Computed values

## BaSnO2, sheet
r²SCAN+rVV10 results
remark: doubtful
electron affinity: 3.16 eV

## ordered Hf0.5Zr0.5S2, two-dimensional (2D) nanosheet
LAK results
valence band maximum below the vacuum level: 6.83 eV

## ordered Hf0.5Zr0.5O2 (Cmmm, no. 65)
GW (G0W0 from PBE) results
calculated Eg (direct): 5.376 eV

## ordered Na0.5Li0.5TaO3 (R3, no. 146), uniaxial strain ∥ [1-100]: +1.5%
PBEsol results
volume per atom: 11.4 Å³/atom

## MoVS4 (P-6m2)
LDA results
density of electronic states g(E) within roughly 0.2 eV on either side of the Fermi level: 0.520 states/eV per atom
maximum atom-resolved spin moment: 0.010 μ_B

## Ge2SiC (Cm, no. 8)
r²SCAN results
volume per atom: 16.2 Å³/atom

## LiInTe2 (lithium indium telluride) (P3m1, no. 156), (0001) plane strained biaxially by +2.25%, remaining dimensions unchanged
LAK results
calculated energy band gap: 0.26 eV
measured: unstrained LiInTe2 (chalcopyrite, I-42d): band gap = 1.46 eV

## BaPbSn2O6 (P4/mmm, no. 123), uniaxial strain ∥ [001]: -0.5%
PBE results
electron effective mass m*: 0.21 m₀